PBE gives a neutral N vacancy (next to 6 Sc) in Sc3InN4 in P4/mmm (32-atom cell) (remark: doubtful) a total spin moment per cell of 0.397 Bohr magnetons and a maximum site-projected spin moment of 0.047 Bohr magnetons. PBEsol predicts that a substitutional germanium impurity at the phosphorus site in hexagonal lithium phosphide (+2% equibiaxial strain parallel to (0001), Ge doping level 5.56%) (remark: doubtful: the moment doesn't fit the electron count, so bands are partly filled on this k-mesh) has a total spin moment per cell of 0.564 Bohr magnetons and a maximum site-projected spin moment of 0.092 Bohr magnetons. PBE predicts that a neutral vacant zinc site in ordered Mg0.5Hg0.25Zn0.25O in Amm2 (periodic cell with 32 atoms) has a total spin moment per cell of 2 Bohr magnetons and a maximum site-projected spin moment of 0.294 Bohr magnetons. SCC-DFTB+LJ (tight binding) gives N substituting for C in C in Fmmm (1 in 48) (remark: doubtful) a total spin moment per cell of 0.000 Bohr magnetons and a maximum site-projected spin moment of 0.000 Bohr magnetons. TASK gives a substitutional nitrogen impurity at the oxygen site (next to 2 Ge and 1 Ti) in TiGeO4 in Cmmm (with 25% nitrogen) a total spin moment per cell of 1 Bohr magnetons and a maximum site-projected spin moment of 0.363 Bohr magnetons. r²SCAN predicts that a neutral vacant gallium site (next to 4 As) in Ga2AlAs2Sb in Imm2 (periodic cell with 30 atoms) (remark: doubtful: the moment doesn't fit the electron count, so bands are partly filled on this k-mesh) has a total spin moment per cell of 0.852 Bohr magnetons and a maximum site-projected spin moment of 0.053 Bohr magnetons. vdW-DF2 predicts that a neutral vacant aluminum site (site 2 of 3) in ordered ZnGa0.5Al1.5O4 in Cm (periodic cell with 28 atoms) (remark: doubtful: the moment doesn't fit the electron count, so bands are partly filled on this k-mesh) has a total spin moment per cell of 2.771 Bohr magnetons and a maximum site-projected spin moment of 0.465 Bohr magnetons. PBE gives a substitutional carbon impurity at the nitrogen site (site 1 of 2) in beta-silicon nitride in P6_3/m (sublattice concentration 1/24) a total spin moment per cell of 1 Bohr magnetons and a maximum site-projected spin moment of 0.816 Bohr magnetons. r²SCAN gives a neutral Ca-on-Y antisite in Na3CaYSe4 in P-43m (36-atom cell) a total spin moment per cell of 0.996 Bohr magnetons and a maximum site-projected spin moment of 0.083 Bohr magnetons. PBEsol gives Ge substituting for Al (site 2 of 5) in YAl5N6 in P3m1 (1 in 15) a total spin moment per cell of 0.920 Bohr magnetons and a maximum site-projected spin moment of 0.149 Bohr magnetons. LDA gives a neutral vacant calcium site in Ca2NI in R-3m (periodic cell with 28 atoms) a total spin moment per cell of 0.006 Bohr magnetons and a maximum site-projected spin moment of 0.008 Bohr magnetons. r²SCAN gives a neutral vacant phosphorus site (site 2 of 2) in Ag2Ti3TeP6O24 in R3 (periodic cell with 36 atoms) a total spin moment per cell of 1 Bohr magnetons and a maximum site-projected spin moment of 0.360 Bohr magnetons. PBEsol predicts that S substituting for Br in PbFBr in P4/nmm (1 in 8) has a total spin moment per cell of 1 Bohr magnetons and a maximum site-projected spin moment of 0.610 Bohr magnetons. PBE+D3 predicts that neutral interstitial carbon in ordered Sn0.125Si0.875C in Pm (periodic cell with 32 atoms) (remark: doubtful: the moment doesn't fit the electron count, so bands are partly filled on this k-mesh) has a total spin moment per cell of 1 Bohr magnetons and a maximum site-projected spin moment of 0.520 Bohr magnetons. r²SCAN gives Fe substituting for Ge (site 2 of 2) in SnGe2N4 in Cc (12.5% Fe) a total spin moment per cell of 4 Bohr magnetons and a maximum site-projected spin moment of 3.731 Bohr magnetons. r²SCAN gives a substitutional fluorine impurity at the oxygen site (site 5 of 7) in tin(IV) pyrophosphate (SnP2O7) in P-1 (sublattice concentration 1/28) a total spin moment per cell of 1 Bohr magnetons and a maximum site-projected spin moment of 0.142 Bohr magnetons. PBE gives a substitutional lead impurity at the indium site in InGa2N3 in P6_3mc (sublattice concentration 1/6) (remark: doubtful) a total spin moment per cell of 0.125 Bohr magnetons and a maximum site-projected spin moment of 0.029 Bohr magnetons. PBE predicts that a neutral vacant zirconium site (site 2 of 2) in ordered Hf0.25Zr0.75O2 in Pmm2 (periodic cell with 24 atoms) (remark: doubtful: the moment doesn't fit the electron count, so bands are partly filled on this k-mesh) has a total spin moment per cell of 3.028 Bohr magnetons and a maximum site-projected spin moment of 0.543 Bohr magnetons. PBE+D3 gives N substituting for O (site 6 of 8) in MgZnO2 in Pm (6.25% N) a total spin moment per cell of 1 Bohr magnetons and a maximum site-projected spin moment of 0.636 Bohr magnetons. PBE predicts that a substitutional chlorine impurity at the sulfur site (next to 3 Zn) in a sheet of zinc indium sulfide (ZnIn2S4) (sublattice concentration 1/16) (remark: doubtful: the moment doesn't fit the electron count, so bands are partly filled on this k-mesh) has a total spin moment per cell of 0.556 Bohr magnetons and a maximum site-projected spin moment of 0.040 Bohr magnetons. PBEsol predicts that a substitutional carbon impurity at the nitrogen site (site 2 of 2) in beta-germanium nitride in P6_3/m (sublattice concentration 1/16) has a total spin moment per cell of 1 Bohr magnetons and a maximum site-projected spin moment of 0.423 Bohr magnetons. rSCAN gives Al substituting for Cr in a sheet of GeCrTe3 (1 in 6) a total spin moment per cell of 15 Bohr magnetons and a maximum site-projected spin moment of 3.239 Bohr magnetons. PBEsol+D3(BJ) predicts that a substitutional cadmium impurity at the sodium site in NaSi2N3 in Cmc2_1 (with 25% cadmium) (remark: doubtful) has a total spin moment per cell of 0.183 Bohr magnetons and a maximum site-projected spin moment of 0.042 Bohr magnetons. LDA gives a substitutional chromium impurity at the zinc site in rock-salt zinc oxide in Fm-3m (sublattice concentration 1/16) (remark: doubtful: the moment doesn't fit the electron count, so bands are partly filled on this k-mesh) a total spin moment per cell of 3.037 Bohr magnetons and a maximum site-projected spin moment of 3.052 Bohr magnetons.